At the vdW-DF2 level, cubic PbCoMn₂ (F4̄3m) shows a D(E) averaged from about 0.2 eV below to about 0.2 eV above E_F of 1.163 states/eV per atom, a ⟨v_F⟩ of 2.200 10⁵ m/s, a spin polarisation of the electronic states near the Fermi level of -54.81 % and a maximum local spin moment of 3.493 Bohr magnetons. At the PBEsol level, orthorhombic NbNa₃S₂Se₂ (Cmm2) (remark: doubtful) shows a direction-averaged hole mass m_h (harmonic mean) of 4.325 m₀.